Calculated properties

harmonic transition-state theory on RPBE//rev-vdW-DF2 predicts that the surface reaction H₂O₂_ads → OOH_ads + H_ads on Mo(110) with 12.5 × 10¹⁴ cm⁻² of preadsorbed CO (1.12 nm² cell) (remark: the barrier may be far too high, as the path may not begin at the reactant's lowest pose; any barrier to entering the layer is left out; only an estimate, as no saddle converged; may be too fast, as any rise to the separated fragments isn't counted; a reactant or product has no intact minimum) has a log10(reaction probability per collision from the gas) at 300 °C, site blocking by the layer ignored of -17.5.
HSE06 on r²SCAN geometries predicts that a Zn atom (bonded to 3 O; to 4 O without the defect; 1.82 Å from the defect) at an O vacancy (charge 0; the missing O was bonded to 4 Zn; nearest metals Zn at 1.8 Å, Zn at 1.8 Å, Zn at 1.9 Å, Zn at 3.0 Å and Ga at 3.3 Å) in amorphous gallium zinc oxide with an atomic Ga:Zn ratio of 1:1 (remark: such values missed their lab check; a learned potential made the glass) has a zinc-67 quadrupolar coupling C_Q of 23.5 MHz.
rev-vdW-DF2 predicts that CH3 adsorbed on Ir(211) precovered with 1.6 hfac per nm² (1.82 nm² cell, hfac: hexafluoroacetylacetonate) has a net QTAIM charge on the adsorbate of -0.10 e, an adsorption-induced work function change of -0.12 eV and a wavenumber of the stiffest harmonic adsorbate mode of 3043 1/cm.
RPBE//rev-vdW-DF2 gives the surface reaction SiH₃CH₃(a) → CH₃(a) + SiH₃(a) on Si-terminated Mo₃Si(110) with Br preadsorbed at 7.4 atoms nm⁻² (1.35 nm² cell) (remark: not checked against measurements; the layer rearranges into a higher form than its reference, and a lower one may exist; an adsorbed state may be short-lived) a ΔE_rxn (species adsorbed separately) of 2.41 eV.
rev-vdW-DF2 predicts that an ordered monolayer of the phosphonic acid C6H6F9O3P (R-PO(OH)2 → RPO3H* + H*, R = 1H,1H,2H,2H-perfluorohexyl, H* on a surface anion) on bare AlN(10-10) (3.24 molecules per nm², 1 per cell) (remark: not checked against measurements; protons moved, so the layer isn't quite the equation's product) has a monolayer formation energy per molecule from the uncoated substrate and the vapor (negative values favorable) of -6.99 eV and a reaction energy per unit area relative to the uncoated surface and gas-phase molecules (negative = favorable) of -22.6 eV/nm².
r²SCAN+rVV10 gives the reaction O-AlEt2* + H2O2 → O-AlEt(OEt)* + H2O (oxidant's insertion; following O-H* + AlEt3 → O-AlEt2* + C2H6; the grafted Al is bonded to one O and one OH of the surface) on OH-terminated α-Al₂O₃(0001) with a bridging-OH coverage of 15.3 per nm² (1.37 nm² cell) a minimum possible magnitude of the imaginary frequency at the saddle point of 278 1/cm.
r²SCAN+rVV10 gives one HF molecule in GeSe₂ with an amorphous structure (at one cell's bottleneck, in a ring of 13 Ge and 13 Se atoms, centred 2.9 Å from the nearest atom of the undisturbed glass, closest contact H to Se 2.40 Å, at the transition state) (remark: a learned potential made the glass) a largest harmonic wavenumber of the guest species with the host immobilized of 3750 1/cm, a 2nd highest harmonic eigenfrequency of the guest with the glass immobilised of 420 1/cm, a 3rd highest harmonic vibrational wavenumber of the guest in the rigid glass of 170 1/cm, a harmonic wavenumber ν̃ of the 4th highest guest mode in a rigid glass matrix of 100 1/cm and a harmonic wavenumber ν̃ of the 5th highest guest mode in a rigid glass matrix of 60 1/cm.
RPBE//r²SCAN+rVV10 predicts that the etch step (*O)3SiF + H2O(g) → (*O)2SiF(OH) + *OH (H2O breaking the Si-O back bond; biaxially strained by +2%) on SiO₂(101) surface in the α-cristobalite phase with a silanol number of 4.9 OH/nm² (single silanols) (1.70 nm² cell) (remark: not checked against measurements) has an adsorption energy of the pre-reaction complex (negative if exothermic) of -0.34 eV, an energy change on forming the product from the separated reactants of 0.88 eV and a reaction energy at the most favourable site found (product relative to separated reactants) of 0.28 eV.
HSE06 at r²SCAN's lattice predicts that the Si-vacancy pair (Si_Hf–Va_Hf) in ordered Hf₀.₅Zr₀.₅O₂ (space group Pc) (polar orthorhombic phase, Hf and Zr in alternate (001) planes, charge -4, C1 symmetry, local vibrational mode: the 3rd highest of 3, mainly a stretch of O-Si) (remark: its lab check passed, but had no case like this; may lie within the host's longitudinal optical band) has an ω_harm of 844 1/cm.
HSE06 ΔSCF on r²SCAN+rVV10 geometries predicts that an N atom (in C11H24HfN3; bonded to 2 C and Hf; N-C 1.44 to 1.45 Å, N-Hf 2.04 Å) of reacted HfCp(NMe2)3 (turned into C11H24HfN3 (with H from the slab, on O)) on hydroxylated monoclinic ZrO₂(1̄11) surface (4.5 bridging OH/nm²) (coverage 0.75 per nm²) (remark: not checked against measurements; other products may be lower) has a N 1s binding-energy shift relative to gas-phase HfCp(NMe2)3 (N bonded to 2 C and Hf), averaged over 3 atoms of this kind of -0.41 eV.
r²SCAN-D4//ωB97X-D3(BJ) (ωB97X-V for some structures) predicts that the homogeneous gas-phase protolytic reaction between WH(O)Cl₃ and H₂ producing WH₂(O)Cl₂ and HCl (remark: the same calculation in ωB97M-V missed its lab check on activation energies) has an enthalpic barrier at 298 K from infinitely separated reactants along the singlet reaction path of 107.7 kJ/mol.
DFT-r2SCAN predicts that an O atom (bonded to 3 In and 1 Ga; 3.20 Å from the defect) at an O vacancy with one H 2.8 Å away (charge -1; as H on metal; the missing O was bonded to 2 In, 1 Ga and 1 Zn; the metals nearest to the vacant site are In at 1.5 Å, In at 2.1 Å, Zn at 2.2 Å, Ga at 2.2 Å and Ga at 3.4 Å) in amorphous In-Ga-Zn oxide (In:Ga:Zn = 3:1:2) (remark: such values missed their lab check; a learned potential made the glass; metals trap two of the electrons, and in HSE06 such forms are almost never as stable as charge +1) has a C_Q(¹⁷O) of -2.81 MHz and a quadrupolar asymmetry of 0.45.
B3LYP-D4/C-PCM gives the second transition state in the aqueous cleavage of the Ge-Ge bond of Ge(GeH3)3-GeH3 (a cluster model of germanium) by HF with H3O⁺ (3 further explicit waters, etchant at 1 mol/L, its parts already together, dissociative path; at this point: Ge-F forms and 2 H transfers) an interatomic distance r(Ge-Ge) for the bond to the departing group of 3.253 Å, an imaginary-mode frequency νi (magnitude) of 37 1/cm, a Ge···F distance for the bond being formed of 3.144 Å and a forming bond–leaving group bond angle of 141 degrees.
DFT-HSE06 gives the Si-Ti pair (Si_Hf–Ti_Hf) in monoclinic HfO₂ (charge +1, spin 1/2, about C1 symmetry, nucleus: Hf with 7 O at 2.01 to 2.35 Å, 2.35 Å from the atom with the most spin) (remark: a lower, rearranged state exists; the isotropic part lacks core polarization) a ¹⁷⁷Hf HFC principal value Aii (lowest in magnitude) of -20.9 MHz, an intermediate-magnitude principal value of the ¹⁷⁷Hf hyperfine tensor of -21.5 MHz and a largest-magnitude principal value of the ¹⁷⁷Hf hyperfine tensor of -24.2 MHz.
PBEsol on HSE06 geometries gives the O-vacancy pair (O_C–Va_C) in cubic diamond (C) (charge +1, spin 1/2, about Cs symmetry, nucleus: C with 4 C at 1.54 to 1.57 Å, 4.39 Å from the atom with the most spin, mean of 2 alike) (remark: may be spin-contaminated) a carbon-13 contact hyperfine coupling of -6.64 MHz, an anisotropic ¹³C HFC A_aniso (A∥ = A_iso + 2A_aniso) of -1.37 MHz and a Voronoi spin population of the atom of -0.011 electrons.
PW6B95-D3(BJ)//ωB97X-D3(BJ) gives the homogeneous gas reaction in which RhH(CO)₄ and Ga(CH₃)₃ swap ligands to yield Rh(CH₃)(CO)₄ and GaH(CH₃)₂ (remark: not checked against measurements; a far lower saddle may exist) an enthalpic barrier at 298 K from infinitely separated reactants along the singlet reaction path of 160.4 kJ/mol.
HSE06+D3(BJ) gives interstitial H near the interface of amorphous HfO2 on monolayer WSe2 (4.0 Å into the amorphous HfO2 from interface 1, bonded to 1 O at charge +1, bonded to 2 Hf at charge -1) (remark: one site in one model; this method missed its lab check) an Et − EV (+1/-1, ML WSe₂) of 1.15 eV, a thermodynamic (+1/-1) charge-state transition level below the CB minimum of single-layer WSe₂ of 0.60 eV, a (+1/-1) charge transition level above the VBM of amorphous HfO₂ of 3.50 eV and a (+1/-1) charge transition level below the CBM of amorphous HfO₂ of 2.05 eV.
r²SCAN with a full core hole predicts that the mean spectrum of 8 random O atoms in amorphous 3:2:1 indium-gallium-zinc oxide (defect-free, quenched sample 3, 1 eV broadening, energy scale calibrated to ZnO's measured peak) (remark: not checked against measurements; a learned potential made the glass) has an O K-edge XANES peak cross-section (only peak) of 0.94 Mb.
r²SCAN+rVV10 gives the reaction Al-O + H2 → Al-H + H-O of one molecule with one Al-O bond in amorphous LaAlO3 (at the bond with the lowest transition state found) (remark: barely checked against measurements; a learned potential made the glass; probably about 0.2 eV too low, to judge by coupled cluster on molecules; the search is unsure in glasses with a metal; the molecule may have easier ways to react; the attacked bond doesn't fully break) a transition-state energy above the molecule's lowest state beside the bond of 0.91 eV.
harmonic transition-state theory on RPBE//rev-vdW-DF2 gives Si₂H₆(ads) → SiH₃SiH₂(ads) + H(ads) on Me-amd-precovered (3.2 nm⁻²) Co/Si-terminated CoSi(100) (1.56 nm² cell, Me-amd: N,N'-dimethylacetamidinate) (remark: it may split as it lands; the layer has a lower arrangement that the search missed; the reactant is unbound in this method, so this means little) a log10 k_fwd (s⁻¹) at 200 °C of 12.1, a log10 k_fwd (s⁻¹) at 300 °C of 12.4 and a log10 k_fwd (s⁻¹) at 400 °C of 12.5.
PBEsol on HSE06 geometries predicts that vanadium on the Hf site in HfSiO₄ (space group I4₁/amd) (charge 0, spin 1/2, about D2d symmetry, nucleus: O with 1 Si at 1.62 Å and 2 Hf at 2.12 to 2.26 Å, 4.04 Å from the atom with the most spin, mean of 8 alike) has a ¹⁷O Fermi contact term of -0.38 MHz, an anisotropic ¹⁷O hyperfine coupling constant b (A∥ = a + 2b) of -0.28 MHz and a Voronoi spin population of the atom of 0.001 electrons.
HSE06 (relaxed in HSE06) + transition-state theory with r²SCAN prefactors predicts that an O vacancy in amorphous Ga-Zn oxide (Ga:Zn = 5:1) (174-atom sample no. 5) (remark: a learned potential made the glass; not checked against measurements; the highest saddle's energy is only estimated; corrected for the glass's own relaxation) has a log₁₀(D / cm² s⁻¹) at 100 °C for EF = E_CBM, including trapping at q = 0 of -31.5, a log₁₀(D / cm² s⁻¹) at 200 °C for EF = E_CBM, including trapping at q = 0 of -24.9, a log₁₀(D / cm² s⁻¹) at 300 °C for EF = E_CBM, including trapping at q = 0 of -20.6 and a log₁₀(D / cm² s⁻¹) at 400 °C for EF = E_CBM, including trapping at q = 0 of -17.6.
rev-vdW-DF2 gives the reaction HfCp(NH)Cl* → HfCp(NH)* + Cl* on Hf/N-terminated HfN(100) a dTS(Hf-Cl), breaking bond of 3.42 Å, a modulus of the imaginary harmonic frequency of the transition structure on a rigid slab of 61 1/cm, a Bader charge on the adsorbate in the transition state (net) of -0.90 e and a ZPE correction to the forward barrier of -0.02 eV.
r²SCAN+rVV10 gives a W vacancy (V_W) close to the interface between amorphous Al₂O₃ and the underlying monolayer WSe₂ (3.2 Å into the monolayer WSe2 from interface 2, at a site bonded to 6 Se, Fermi level at the VBM of monolayer WSe2, against bcc W) (remark: one site in one model; not checked against measurements) a formation energy (q = +1) of 5.70 eV and a formation energy (q = 0) of 5.42 eV.